formula, case, theory, remark, result
"freestanding HfO2 membrane with (010) faces and 6 cation layers, derived from the polar oIII polymorph (Pca2_1)", "polarization axis c, -3% applied biaxial strain, adsorbate-free", r2SCAN+rVV10, not checked against measurements; the k-mesh can miss a band edge, IP (average of both sides) 7.75 eV; electron affinity χ (two-surface average) 3.57 eV; calculated bandgap (counting any surface states) 4.2 eV
the aqueous equilibrium [Zn(H2O)6]²⁺ + C6H5O⁻ ⇌ [Zn(C6H5O)(H2O)5]⁺ + H2O, "ligand, in any protonation state: phenolate", r2SCAN-D4/SMD//B3LYP-D4 with 12 explicit outer waters, the same calculation in ωB97M-V/SMD missed its lab check; the method's mean absolute error on like measurements is 1.9 log units, log stability constant (log₁₀ K) at 25 °C 2.5